Relaxed structures from a DFT study of interstitial Ti inside the layer in free-standing monolayer TiS3

They can include metastable forms and reference structures, such as a clean host or a free molecule. Learned potentials proposed many of the starting structures, and made any amorphous part.

A slab (S144Ti49), relaxed in HSE06:
193
Lattice="20.373 0 0 0 20.0266 0 0 0 22" pbc="T T F"
S 0.005 1.457 7.996
S 20.37 18.552 7.998
S 16.852 1.526 8.18
S 16.849 3.549 8.159
S 3.523 16.461 8.159
S 3.521 18.484 8.179
S 3.465 1.526 8.259
S 6.813 1.483 8.327
S 10.18 1.487 8.329
S 13.542 1.493 8.326
S 0.061 3.478 8.35
S 6.845 3.508 8.324
S 10.182 3.511 8.335
S 13.519 3.515 8.311
S 3.513 3.55 8.287
S 3.397 6.5 8.292
S 6.794 6.49 8.313
S 10.186 6.49 8.317
S 13.579 6.492 8.313
S 16.971 6.495 8.31
S 20.365 6.49 8.291
S -0.001 8.518 8.292
S 3.404 8.524 8.304
S 6.8 8.515 8.31
S 10.186 8.515 8.317
S 13.573 8.517 8.31
S 16.969 8.519 8.294
S 0.001 11.49 8.292
S 3.405 11.489 8.294
S 6.801 11.492 8.31
S 10.187 11.494 8.317
S 13.573 11.494 8.309
S 16.969 11.484 8.303
S 0.008 13.518 8.29
S 3.403 13.513 8.31
S 6.794 13.517 8.313
S 10.187 13.519 8.317
S 13.579 13.519 8.313
S 16.977 13.508 8.291
S 6.853 16.495 8.312
S 10.191 16.498 8.336
S 13.528 16.5 8.324
S 16.86 16.458 8.287
S 6.831 18.516 8.327
S 10.193 18.522 8.329
S 13.559 18.526 8.328
S 16.907 18.483 8.257
S 20.312 16.532 8.351
Ti 1.821 2.497 9.742
Ti 18.492 2.53 9.707
Ti 1.883 17.48 9.708
Ti 18.551 17.514 9.74
Ti 5.159 2.509 9.811
Ti 8.515 2.496 9.825
Ti 11.886 2.502 9.823
Ti 15.278 2.528 9.779
Ti 1.698 7.507 9.77
Ti 5.101 7.506 9.792
Ti 8.493 7.503 9.804
Ti 11.882 7.504 9.804
Ti 15.272 7.51 9.793
Ti 18.666 7.509 9.776
Ti 1.707 12.499 9.775
Ti 5.101 12.499 9.794
Ti 8.491 12.505 9.804
Ti 11.88 12.506 9.804
Ti 15.273 12.503 9.792
Ti 18.675 12.501 9.769
Ti 5.094 17.482 9.78
Ti 8.486 17.507 9.824
Ti 11.858 17.513 9.825
Ti 15.214 17.5 9.811
Ti 0.001 20.019 9.88
S 2.11 0.002 10.603
S 18.263 20.01 10.601
S 5.161 0.002 10.726
S 1.691 4.993 10.663
S 5.112 5.01 10.692
S 8.494 5.01 10.709
S 11.881 5.013 10.706
S 15.273 5.017 10.684
S 18.665 5.015 10.662
S 1.698 10.001 10.679
S 5.098 10 10.688
S 8.491 10.003 10.698
S 11.882 10.006 10.697
S 15.275 10.009 10.688
S 18.676 10.007 10.679
S 1.709 14.993 10.662
S 5.1 14.992 10.684
S 8.492 14.996 10.706
S 11.879 14.999 10.709
S 15.262 14.999 10.691
S 18.683 15.015 10.662
S 8.507 20.02 10.712
S 11.866 20.016 10.712
S 15.212 20.008 10.725
S 0.002 2.171 11.32
S 0 17.845 11.315
S 0 7.522 11.536
S 3.39 7.502 11.537
S 16.978 7.517 11.544
S 0 12.485 11.535
S 3.396 12.491 11.544
S 16.984 12.506 11.536
S 3.427 2.531 11.558
S 6.803 2.511 11.585
S 10.174 2.506 11.586
S 13.55 2.51 11.568
S 16.886 2.508 11.573
S 6.79 7.507 11.557
S 10.186 7.508 11.564
S 13.582 7.51 11.557
S 6.791 12.499 11.557
S 10.187 12.501 11.564
S 13.583 12.502 11.557
S 3.487 17.503 11.575
S 6.822 17.499 11.569
S 10.199 17.503 11.587
S 13.571 17.498 11.585
S 16.948 17.479 11.557
Ti 3.402 5.013 12.43
Ti 16.958 5.015 12.433
Ti 20.36 5.116 12.382
Ti 0 10.004 12.439
Ti 3.398 10.001 12.437
Ti 16.975 10.007 12.436
Ti 0.013 14.888 12.381
Ti 3.414 14.993 12.433
Ti 16.972 14.995 12.429
Ti 6.798 5.007 12.464
Ti 10.188 5.005 12.468
Ti 13.577 5.003 12.454
Ti 6.792 10.003 12.451
Ti 10.187 10.005 12.457
Ti 13.581 10.006 12.451
Ti 6.796 15.006 12.455
Ti 10.185 15.004 12.468
Ti 13.576 15.002 12.463
Ti 0.001 20.02 12.54
Ti 6.831 20.016 12.47
Ti 10.187 20.018 12.472
Ti 13.542 20.02 12.469
Ti 3.496 20.014 12.559
Ti 16.878 20.024 12.558
S 1.633 3.978 13.816
S 18.725 3.98 13.813
S 1.646 16.027 13.813
S 18.741 16.029 13.814
S 5.061 4.001 13.94
S 15.306 4.003 13.938
S 1.707 5.999 13.94
S 5.094 6.025 13.931
S 11.881 6.021 13.948
S 15.266 6.028 13.931
S 18.655 6.001 13.949
S 1.696 8.99 13.924
S 5.088 8.989 13.931
S 8.488 8.992 13.942
S 11.888 8.992 13.94
S 15.287 8.996 13.932
S 18.677 8.992 13.921
S 1.696 11.015 13.921
S 5.086 11.013 13.932
S 8.485 11.017 13.94
S 11.886 11.017 13.942
S 15.285 11.02 13.93
S 18.677 11.017 13.924
S 1.718 14.006 13.949
S 5.107 13.981 13.932
S 8.492 13.988 13.948
S 15.28 13.984 13.93
S 18.666 14.008 13.94
S 5.067 16.006 13.938
S 15.313 16.009 13.939
S 1.766 1 14.001
S 5.173 1.009 14.004
S 8.513 1.002 13.968
S 11.867 1.007 13.963
S 15.204 1.006 14.003
S 18.614 1.013 13.984
S 8.483 3.998 13.959
S 11.895 3.996 13.952
S 8.488 6.023 13.95
S 11.885 13.986 13.95
S 8.478 16.014 13.952
S 11.89 16.011 13.959
S 1.76 18.997 13.981
S 5.169 19.005 14.004
S 8.507 19.002 13.963
S 11.861 19.008 13.968
S 15.202 19.001 14.003
S 18.609 19.011 13.996

A slab (S144Ti49, charge -1, net moment 1 μB), relaxed in r2SCAN+rVV10:
193
Lattice="20.407 0 0 0 20.027 0 0 0 22" pbc="T T F"
S 0 1.449 8
S 0 18.561 7.999
S 3.474 1.519 8.206
S 16.931 1.52 8.205
S 3.486 3.555 8.213
S 16.922 3.555 8.211
S 0 6.48 8.242
S 0 8.525 8.245
S 0.001 11.485 8.245
S 0 13.53 8.241
S 3.486 16.454 8.211
S 16.921 16.454 8.214
S 3.476 18.49 8.205
S 16.933 18.489 8.205
S 6.833 1.483 8.27
S 10.204 1.483 8.275
S 13.574 1.483 8.27
S 0.001 3.509 8.345
S 6.849 3.518 8.262
S 10.203 3.517 8.279
S 13.558 3.519 8.261
S 3.41 6.493 8.252
S 6.808 6.486 8.269
S 10.204 6.485 8.273
S 13.599 6.486 8.269
S 16.997 6.493 8.252
S 3.408 8.528 8.251
S 6.81 8.522 8.262
S 10.203 8.521 8.269
S 13.597 8.522 8.262
S 16.999 8.528 8.251
S 3.408 11.482 8.252
S 6.81 11.488 8.262
S 10.204 11.489 8.269
S 13.597 11.488 8.262
S 16.999 11.482 8.252
S 3.41 13.516 8.252
S 6.808 13.524 8.269
S 10.204 13.525 8.273
S 13.599 13.524 8.268
S 16.998 13.516 8.251
S 0 16.501 8.344
S 6.85 16.491 8.261
S 10.204 16.493 8.279
S 13.558 16.492 8.262
S 6.833 18.526 8.27
S 10.204 18.527 8.275
S 13.575 18.527 8.27
Ti 1.84 2.516 9.713
Ti 18.566 2.516 9.713
Ti 1.704 7.507 9.74
Ti 18.703 7.507 9.74
Ti 1.705 12.503 9.74
Ti 18.703 12.503 9.739
Ti 1.841 17.493 9.713
Ti 18.568 17.493 9.713
Ti 5.169 2.517 9.771
Ti 8.523 2.501 9.79
Ti 11.886 2.502 9.79
Ti 15.239 2.517 9.77
Ti 5.111 7.509 9.763
Ti 8.507 7.505 9.775
Ti 11.9 7.505 9.775
Ti 15.296 7.509 9.763
Ti 5.111 12.501 9.763
Ti 8.507 12.505 9.775
Ti 11.9 12.505 9.775
Ti 15.296 12.501 9.763
Ti 5.168 17.492 9.77
Ti 8.522 17.508 9.79
Ti 11.884 17.509 9.79
Ti 15.238 17.493 9.771
Ti 0 20.018 9.867
S 1.702 4.985 10.636
S 18.705 4.986 10.636
S 1.7 10.005 10.646
S 18.707 10.005 10.646
S 1.703 15.025 10.635
S 18.705 15.025 10.635
S 2.106 20.02 10.586
S 18.301 20.019 10.585
S 5.118 5.007 10.659
S 8.508 5.008 10.676
S 11.899 5.008 10.676
S 15.289 5.007 10.659
S 5.106 10.005 10.656
S 8.505 10.005 10.667
S 11.902 10.005 10.667
S 15.301 10.005 10.656
S 5.118 15.003 10.659
S 8.508 15.002 10.676
S 11.899 15.002 10.676
S 15.289 15.003 10.659
S 5.172 20.018 10.69
S 8.52 20.018 10.677
S 11.888 20.018 10.677
S 15.235 20.019 10.69
S 0 2.17 11.328
S 0.001 17.841 11.328
S 3.434 2.515 11.537
S 16.972 2.515 11.538
S 0 7.515 11.513
S 3.396 7.504 11.519
S 6.802 7.507 11.538
S 10.204 7.506 11.546
S 13.605 7.507 11.539
S 17.011 7.505 11.519
S 0 12.495 11.513
S 3.396 12.506 11.519
S 6.802 12.503 11.539
S 10.204 12.504 11.546
S 13.606 12.503 11.538
S 17.011 12.506 11.519
S 3.435 17.495 11.538
S 16.973 17.495 11.537
S 6.817 2.506 11.563
S 10.203 2.504 11.568
S 13.59 2.507 11.563
S 6.818 17.503 11.563
S 10.204 17.506 11.568
S 13.59 17.503 11.563
Ti 3.415 5.017 12.414
Ti 6.811 5.007 12.442
Ti 10.204 5.005 12.449
Ti 13.596 5.007 12.442
Ti 16.992 5.017 12.414
Ti 0 5.106 12.368
Ti 0 10.005 12.414
Ti 3.402 10.005 12.414
Ti 6.803 10.005 12.431
Ti 10.204 10.005 12.437
Ti 13.604 10.005 12.431
Ti 17.005 10.005 12.414
Ti 0.001 14.904 12.368
Ti 3.415 14.993 12.414
Ti 6.811 15.003 12.442
Ti 10.204 15.004 12.449
Ti 13.596 15.003 12.442
Ti 16.992 14.994 12.413
Ti 0.001 20.019 12.541
Ti 3.519 20.019 12.53
Ti 6.852 20.018 12.455
Ti 10.204 20.018 12.452
Ti 13.555 20.018 12.455
Ti 16.889 20.019 12.53
S 1.647 3.976 13.828
S 18.759 3.976 13.828
S 1.648 16.034 13.828
S 18.759 16.035 13.828
S 5.072 3.995 13.938
S 15.335 3.995 13.938
S 1.714 6.007 13.939
S 5.108 6.03 13.931
S 8.505 6.027 13.948
S 11.902 6.027 13.948
S 15.299 6.03 13.931
S 18.693 6.008 13.939
S 1.698 8.987 13.917
S 5.094 8.988 13.927
S 8.5 8.987 13.938
S 11.908 8.987 13.938
S 15.314 8.988 13.927
S 18.709 8.988 13.917
S 1.698 11.022 13.918
S 5.094 11.022 13.927
S 8.5 11.022 13.938
S 11.907 11.023 13.938
S 15.313 11.023 13.927
S 18.709 11.022 13.918
S 1.714 14.003 13.939
S 5.108 13.98 13.931
S 8.505 13.982 13.948
S 11.903 13.983 13.948
S 15.3 13.98 13.931
S 18.694 14.003 13.938
S 5.073 16.015 13.937
S 15.334 16.015 13.937
S 1.751 1.012 13.977
S 5.175 1.014 14
S 8.526 1.01 13.964
S 11.882 1.01 13.964
S 15.233 1.014 14
S 18.656 1.012 13.977
S 8.495 3.992 13.956
S 11.912 3.992 13.956
S 8.495 16.018 13.956
S 11.912 16.018 13.956
S 1.751 18.999 13.977
S 5.174 18.997 14
S 8.525 19 13.964
S 11.882 19 13.964
S 15.234 18.997 14.001
S 18.657 18.999 13.976

A slab (S144Ti49, charge -2, net moment 2 μB), relaxed in r2SCAN+rVV10:
193
Lattice="20.407 0 0 0 20.027 0 0 0 22" pbc="T T F"
S 20.399 1.846 7.841
S 3.581 3.564 8.141
S 16.834 3.558 8.132
S 0.001 3.929 8.231
S 3.365 1.535 8.347
S 6.781 1.474 8.343
S 13.623 1.472 8.343
S 17.035 1.53 8.347
S 3.447 8.575 8.317
S 16.965 8.571 8.315
S 20.401 18.622 8.273
S 10.202 1.455 8.358
S 6.876 3.507 8.372
S 10.206 3.491 8.387
S 13.537 3.506 8.371
S 3.378 6.541 8.375
S 6.788 6.496 8.354
S 10.204 6.475 8.361
S 13.621 6.496 8.353
S 17.033 6.538 8.376
S 0.002 6.618 8.361
S 6.831 8.532 8.371
S 10.206 8.512 8.375
S 13.581 8.531 8.371
S 0.003 8.776 8.38
S 3.39 11.489 8.402
S 6.794 11.486 8.387
S 10.204 11.478 8.386
S 13.615 11.485 8.387
S 17.019 11.487 8.402
S 3.414 13.52 8.378
S 6.804 13.52 8.402
S 10.205 13.514 8.389
S 13.606 13.52 8.402
S 16.996 13.518 8.377
S 3.44 16.423 8.359
S 16.969 16.42 8.359
S 6.818 16.475 8.384
S 10.204 16.477 8.393
S 13.59 16.474 8.383
S 3.398 18.454 8.391
S 6.795 18.511 8.401
S 10.205 18.513 8.387
S 13.614 18.51 8.4
S 17.008 18.452 8.389
S 0.001 11.353 8.506
S 0.001 13.817 8.462
S 0.002 16.03 8.489
Ti 1.743 2.872 9.638
Ti 18.667 2.868 9.633
Ti 0.005 0.418 9.702
Ti 5.109 2.518 9.84
Ti 15.301 2.516 9.839
Ti 1.686 7.636 9.824
Ti 18.725 7.634 9.823
Ti 1.648 12.532 9.848
Ti 18.761 12.532 9.848
Ti 1.669 17.344 9.829
Ti 18.74 17.344 9.828
Ti 8.508 2.464 9.878
Ti 11.902 2.463 9.877
Ti 5.102 7.53 9.864
Ti 8.505 7.49 9.874
Ti 11.906 7.49 9.873
Ti 15.308 7.529 9.863
Ti 5.087 12.498 9.905
Ti 8.501 12.494 9.894
Ti 11.908 12.493 9.894
Ti 15.322 12.497 9.905
Ti 5.101 17.464 9.899
Ti 8.503 17.498 9.895
Ti 11.905 17.497 9.895
Ti 15.307 17.463 9.898
S 5.109 5.011 10.727
S 15.302 5.01 10.725
S 1.705 5.145 10.695
S 18.707 5.142 10.693
S 8.506 4.987 10.76
S 11.904 4.987 10.76
S 1.713 10.039 10.81
S 5.108 10.007 10.786
S 8.507 9.993 10.779
S 11.903 9.993 10.778
S 15.303 10.006 10.785
S 18.697 10.038 10.81
S 1.73 14.949 10.842
S 18.679 14.949 10.841
S 5.109 14.978 10.806
S 8.505 14.996 10.791
S 11.904 14.996 10.79
S 15.3 14.977 10.806
S 1.813 19.693 10.818
S 18.6 19.694 10.814
S 5.1 19.996 10.767
S 8.505 20.004 10.773
S 11.904 20.003 10.772
S 15.309 19.995 10.766
S 0.002 2.325 11.264
S 3.321 2.532 11.512
S 17.088 2.529 11.51
S 6.781 2.485 11.626
S 10.205 2.484 11.645
S 13.629 2.484 11.624
S 3.404 7.537 11.62
S 6.804 7.495 11.634
S 10.205 7.488 11.639
S 13.606 7.494 11.634
S 17.007 7.536 11.619
S 0.002 7.581 11.626
S 0.001 12.504 11.687
S 3.4 12.49 11.663
S 6.813 12.492 11.662
S 10.205 12.494 11.656
S 13.596 12.491 11.662
S 17.01 12.49 11.662
S 0.001 17.358 11.666
S 3.416 17.418 11.662
S 16.994 17.419 11.66
S 6.807 17.493 11.66
S 10.205 17.502 11.658
S 13.602 17.493 11.66
Ti 0.001 5.136 12.428
Ti 3.399 5.025 12.469
Ti 6.797 4.988 12.512
Ti 10.205 4.986 12.529
Ti 13.614 4.987 12.511
Ti 17.012 5.024 12.467
Ti 6.807 9.992 12.546
Ti 10.205 9.99 12.542
Ti 13.603 9.991 12.545
Ti 6.79 20.011 12.526
Ti 10.205 20.018 12.539
Ti 13.619 20.011 12.525
Ti 0.001 10.019 12.567
Ti 3.407 10.002 12.561
Ti 17.003 10.002 12.561
Ti 0.001 14.941 12.599
Ti 3.418 14.957 12.594
Ti 6.811 14.991 12.561
Ti 10.205 15 12.552
Ti 13.598 14.99 12.561
Ti 16.991 14.958 12.593
Ti 0.002 19.775 12.564
Ti 3.412 19.927 12.563
Ti 16.998 19.929 12.56
S 1.65 3.966 13.859
S 18.76 3.966 13.858
S 1.659 0.956 13.963
S 5.059 0.994 14.045
S 8.486 1.004 14.044
S 11.923 1.004 14.044
S 15.351 0.994 14.044
S 18.75 0.957 13.961
S 5.061 3.963 13.98
S 8.49 3.966 14.026
S 11.921 3.966 14.025
S 15.35 3.962 13.978
S 1.703 5.997 14.025
S 5.09 6 14.008
S 8.497 6.002 14.027
S 11.915 6.002 14.027
S 15.321 5.998 14.006
S 18.707 5.997 14.024
S 8.509 8.967 14.046
S 11.901 8.967 14.046
S 8.508 18.997 14.034
S 11.902 18.997 14.034
S 1.705 8.966 14.051
S 5.114 8.968 14.054
S 15.296 8.968 14.054
S 18.705 8.966 14.051
S 1.709 11.002 14.091
S 5.114 11.006 14.063
S 8.508 11.003 14.054
S 11.902 11.003 14.053
S 15.296 11.005 14.063
S 18.7 11.002 14.091
S 1.718 13.955 14.121
S 5.137 13.962 14.086
S 8.516 13.978 14.06
S 11.893 13.978 14.06
S 15.272 13.962 14.086
S 18.691 13.955 14.121
S 1.703 15.992 14.071
S 5.114 16.001 14.08
S 8.508 16.015 14.064
S 11.901 16.015 14.064
S 15.295 16.001 14.079
S 18.706 15.992 14.071
S 5.141 18.984 14.057
S 15.27 18.984 14.054
S 1.74 18.955 14.159
S 18.669 18.956 14.158

A slab (S144Ti49, charge -2), relaxed in r2SCAN+rVV10:
193
Lattice="20.407 0 0 0 20.027 0 0 0 22" pbc="T T F"
S -0.001 1.69 7.908
S 3.542 3.58 8.231
S 16.868 3.58 8.231
S 0.001 18.584 8.188
S 3.412 1.544 8.331
S 16.995 1.544 8.332
S 0.002 3.737 8.35
S 0.001 6.563 8.349
S 3.432 8.563 8.325
S 16.976 8.563 8.325
S 3.412 13.517 8.347
S 16.997 13.516 8.346
S 3.466 16.425 8.318
S 16.942 16.425 8.317
S 3.407 18.457 8.339
S 17.002 18.456 8.338
S 6.806 1.48 8.354
S 10.204 1.471 8.364
S 13.602 1.48 8.354
S 6.866 3.516 8.364
S 10.204 3.507 8.383
S 13.543 3.516 8.363
S 3.389 6.529 8.359
S 6.795 6.493 8.358
S 10.204 6.481 8.362
S 13.613 6.493 8.358
S 17.019 6.529 8.36
S 6.822 8.529 8.362
S 10.204 8.517 8.368
S 13.586 8.529 8.362
S 0.001 8.677 8.353
S 3.395 11.486 8.371
S 6.799 11.486 8.37
S 10.204 11.483 8.37
S 13.61 11.486 8.37
S 17.013 11.485 8.371
S 6.802 13.521 8.377
S 10.204 13.519 8.371
S 13.606 13.52 8.376
S 0.001 13.776 8.413
S 6.832 16.483 8.37
S 10.204 16.489 8.383
S 13.576 16.483 8.37
S 6.799 18.519 8.38
S 10.204 18.525 8.376
S 13.61 18.518 8.379
S 0.001 11.361 8.473
S 0 16.021 8.464
Ti 0.001 0.247 9.703
Ti 1.818 2.721 9.756
Ti 18.591 2.722 9.755
Ti 1.689 7.591 9.82
Ti 18.72 7.591 9.82
Ti 1.646 12.529 9.814
Ti 18.763 12.529 9.814
Ti 1.673 17.354 9.759
Ti 18.735 17.354 9.759
Ti 5.148 2.521 9.855
Ti 8.516 2.483 9.884
Ti 11.892 2.483 9.883
Ti 15.26 2.521 9.855
Ti 5.104 7.525 9.861
Ti 8.505 7.498 9.871
Ti 11.903 7.498 9.871
Ti 15.304 7.525 9.861
Ti 5.086 12.499 9.88
Ti 8.501 12.499 9.877
Ti 11.908 12.499 9.877
Ti 15.322 12.499 9.88
Ti 5.109 17.475 9.876
Ti 8.507 17.508 9.886
Ti 11.902 17.508 9.885
Ti 15.299 17.475 9.875
S 5.114 5.011 10.741
S 15.294 5.011 10.741
S 1.709 5.069 10.703
S 18.699 5.069 10.702
S 1.905 19.811 10.75
S 18.504 19.81 10.75
S 8.506 4.997 10.767
S 11.902 4.997 10.767
S 1.706 10.022 10.78
S 5.105 10.006 10.769
S 8.505 10 10.768
S 11.903 10 10.768
S 15.304 10.006 10.768
S 18.702 10.022 10.78
S 1.728 14.969 10.79
S 5.109 14.99 10.776
S 8.506 15.004 10.773
S 11.903 15.004 10.773
S 15.3 14.99 10.775
S 18.68 14.969 10.79
S 5.125 20.008 10.764
S 8.51 20.013 10.772
S 11.899 20.013 10.772
S 15.283 20.008 10.763
S 0.001 2.229 11.335
S 3.372 2.511 11.578
S 6.793 2.494 11.645
S 13.615 2.494 11.645
S 17.036 2.512 11.577
S 0.001 7.544 11.613
S 3.397 7.521 11.614
S 6.802 7.502 11.633
S 10.204 7.497 11.639
S 13.606 7.502 11.633
S 17.011 7.521 11.614
S 0.001 12.513 11.649
S 3.394 12.496 11.63
S 6.808 12.499 11.641
S 10.204 12.502 11.64
S 13.6 12.499 11.641
S 17.015 12.496 11.63
S 0.001 17.447 11.588
S 3.399 17.448 11.616
S 17.009 17.448 11.616
S 6.804 17.501 11.646
S 13.604 17.501 11.646
S 10.204 2.493 11.657
S 10.204 17.508 11.651
Ti 0.001 5.11 12.438
Ti 3.407 5.022 12.487
Ti 6.803 4.999 12.526
Ti 10.204 4.996 12.538
Ti 13.605 4.999 12.526
Ti 17.001 5.022 12.487
Ti 0.001 10.015 12.537
Ti 3.4 10.004 12.536
Ti 6.804 10 12.533
Ti 10.204 10 12.533
Ti 13.605 10 12.533
Ti 17.008 10.004 12.536
Ti 0.001 14.973 12.538
Ti 6.807 14.998 12.539
Ti 10.204 15.003 12.537
Ti 13.601 14.997 12.538
Ti 0.001 19.886 12.507
Ti 6.798 20.015 12.53
Ti 10.204 20.019 12.541
Ti 13.61 20.015 12.529
Ti 3.41 14.975 12.551
Ti 16.998 14.975 12.55
Ti 3.424 19.959 12.571
Ti 16.984 19.959 12.57
S 1.649 3.963 13.886
S 18.759 3.963 13.886
S 1.669 0.962 14.007
S 8.494 1.004 14.047
S 11.915 1.004 14.047
S 18.739 0.962 14.006
S 5.067 3.979 14.009
S 8.493 3.979 14.042
S 11.915 3.979 14.042
S 15.341 3.979 14.009
S 1.703 5.995 14.025
S 5.095 6.015 14.018
S 8.499 6.016 14.037
S 11.909 6.016 14.037
S 15.314 6.015 14.018
S 18.705 5.995 14.025
S 1.7 8.971 14.029
S 5.105 8.981 14.039
S 8.505 8.98 14.037
S 11.903 8.98 14.037
S 15.303 8.981 14.039
S 18.708 8.971 14.029
S 5.105 11.017 14.04
S 8.504 11.016 14.041
S 11.904 11.016 14.041
S 15.303 11.017 14.04
S 8.509 13.983 14.042
S 11.899 13.983 14.042
S 1.696 16.009 14.03
S 5.104 16.013 14.046
S 8.504 16.019 14.046
S 11.905 16.019 14.046
S 15.304 16.013 14.045
S 18.712 16.009 14.03
S 8.506 18.997 14.039
S 11.902 18.996 14.038
S 5.082 0.993 14.064
S 15.326 0.993 14.063
S 1.704 11.008 14.062
S 18.705 11.007 14.062
S 1.704 13.972 14.06
S 5.118 13.975 14.053
S 15.29 13.975 14.053
S 18.704 13.972 14.06
S 1.721 18.961 14.092
S 5.133 18.982 14.056
S 15.276 18.982 14.055
S 18.687 18.961 14.091

A slab (S144Ti49, charge -2), relaxed in r2SCAN+rVV10:
193
Lattice="20.407 0 0 0 20.027 0 0 0 22" pbc="T T F"
S 0.084 18.462 8.074
S 16.886 18.508 8.145
S 16.939 1.409 8.154
S 3.36 1.535 8.194
S 6.779 1.491 8.196
S 10.195 1.481 8.198
S 13.599 1.492 8.194
S 20.393 1.478 8.197
S 6.823 3.527 8.207
S 10.198 3.517 8.205
S 13.581 3.526 8.189
S 3.462 3.566 8.164
S 16.987 3.691 8.158
S 0.058 4.068 8.246
S 0.026 6.276 8.237
S 3.409 6.506 8.205
S 6.796 6.496 8.223
S 10.204 6.49 8.215
S 13.613 6.491 8.209
S 17.014 6.48 8.183
S 3.408 8.538 8.214
S 6.804 8.53 8.225
S 10.209 8.525 8.218
S 13.614 8.526 8.215
S 17.01 8.564 8.223
S 0.001 11.4 8.233
S 17.001 11.447 8.236
S 3.405 11.48 8.222
S 6.8 11.488 8.226
S 10.202 11.487 8.224
S 13.604 11.484 8.222
S 3.39 13.514 8.238
S 6.795 13.524 8.229
S 10.204 13.523 8.226
S 13.61 13.52 8.232
S 17.015 13.518 8.232
S 17.029 16.372 8.242
S 20.375 16.386 8.223
S 3.404 16.487 8.191
S 6.801 16.491 8.202
S 10.19 16.487 8.206
S 13.586 16.478 8.194
S 3.421 18.524 8.214
S 6.806 18.527 8.207
S 10.194 18.523 8.21
S 13.568 18.514 8.219
S 0.011 8.728 8.348
S 0 13.527 8.268
Ti 18.679 19.986 8.333
Ti 18.784 2.822 9.509
Ti 1.679 2.633 9.643
Ti 18.766 7.512 9.634
Ti 5.094 2.519 9.704
Ti 8.498 2.496 9.709
Ti 11.899 2.501 9.704
Ti 15.312 2.528 9.681
Ti 1.644 7.512 9.662
Ti 5.082 7.516 9.733
Ti 8.501 7.507 9.723
Ti 11.918 7.504 9.718
Ti 15.346 7.506 9.706
Ti 1.677 12.472 9.722
Ti 5.091 12.502 9.735
Ti 8.5 12.506 9.729
Ti 11.908 12.502 9.73
Ti 15.322 12.493 9.727
Ti 18.721 12.463 9.709
Ti 1.736 17.484 9.717
Ti 5.111 17.504 9.709
Ti 8.497 17.509 9.716
Ti 11.884 17.497 9.717
Ti 15.259 17.473 9.716
Ti 18.687 17.371 9.754
S 5.093 0.001 10.581
S 1.729 5.039 10.634
S 5.103 5.011 10.614
S 8.505 5.001 10.608
S 11.907 5 10.601
S 15.308 5.006 10.599
S 18.707 5.085 10.614
S 5.1 10.01 10.631
S 8.503 10.007 10.622
S 11.907 10.003 10.62
S 15.311 10.004 10.629
S 18.706 10.01 10.648
S 1.701 14.998 10.629
S 5.099 15.009 10.617
S 8.499 15.011 10.616
S 11.9 15.004 10.619
S 15.298 14.992 10.628
S 18.69 19.864 10.596
S 1.685 20.011 10.562
S 8.496 20.022 10.597
S 11.896 20.018 10.593
S 15.298 20.007 10.583
S 1.709 10.015 10.652
S 18.707 14.965 10.651
S 3.372 2.52 11.441
S 17.058 2.491 11.373
S 20.389 2.522 11.391
S 6.795 2.501 11.472
S 10.203 2.497 11.473
S 13.616 2.5 11.453
S 0.004 7.508 11.493
S 3.393 7.515 11.481
S 6.809 7.506 11.488
S 10.208 7.501 11.481
S 13.612 7.5 11.476
S 17.023 7.509 11.468
S 0 12.495 11.512
S 3.401 12.508 11.5
S 6.804 12.51 11.495
S 10.202 12.506 11.492
S 13.602 12.5 11.495
S 17.006 12.499 11.502
S 0.018 17.493 11.47
S 3.402 17.509 11.478
S 6.796 17.519 11.482
S 10.195 17.515 11.486
S 13.593 17.503 11.485
S 16.972 17.486 11.483
Ti 3.4 -0.002 12.33
Ti 0.048 20 12.35
Ti 6.795 0.002 12.359
Ti 0.006 5.024 12.375
Ti 3.408 5.016 12.388
Ti 6.805 5.005 12.373
Ti 10.208 5 12.368
Ti 13.613 5.002 12.362
Ti 17.01 5.01 12.356
Ti 0.001 10.005 12.402
Ti 3.397 10.01 12.403
Ti 6.803 10.005 12.388
Ti 10.208 10.002 12.382
Ti 13.612 9.997 12.384
Ti 17.012 10.001 12.398
Ti 0.007 14.985 12.401
Ti 3.403 15.005 12.387
Ti 6.799 15.013 12.381
Ti 10.197 15.01 12.382
Ti 13.596 14.997 12.389
Ti 16.996 14.983 12.4
Ti 10.193 20.025 12.366
Ti 13.586 20.021 12.352
Ti 16.951 20.002 12.365
S 1.691 1.024 13.83
S 5.074 1.025 13.849
S 15.299 1.023 13.847
S 18.706 1.014 13.775
S 18.706 19.002 13.834
S 8.488 1.017 13.872
S 11.901 1.017 13.867
S 1.701 3.982 13.875
S 5.113 3.984 13.883
S 8.511 3.98 13.873
S 11.913 3.977 13.867
S 15.316 3.97 13.854
S 18.709 3.977 13.851
S 1.7 6.019 13.897
S 5.111 6.022 13.887
S 8.511 6.016 13.878
S 11.914 6.013 13.871
S 15.314 6.008 13.871
S 18.704 6.014 13.887
S 1.704 8.987 13.91
S 5.109 8.986 13.898
S 8.507 8.985 13.889
S 11.904 8.98 13.889
S 15.302 8.973 13.893
S 18.707 8.983 13.911
S 1.705 11.023 13.918
S 5.113 11.023 13.902
S 8.511 11.022 13.889
S 11.906 11.017 13.887
S 15.3 11.01 13.903
S 18.704 11.019 13.912
S 1.711 13.992 13.909
S 5.105 13.998 13.893
S 8.498 13.997 13.89
S 11.892 13.991 13.894
S 15.291 13.98 13.904
S 18.704 13.99 13.926
S 1.702 16.029 13.894
S 5.102 16.035 13.888
S 8.499 16.034 13.886
S 11.897 16.028 13.889
S 15.297 16.018 13.897
S 18.703 16.026 13.883
S 1.71 19.012 13.859
S 5.089 19.016 13.855
S 8.492 19.008 13.869
S 11.898 19.007 13.867
S 15.287 19.01 13.873
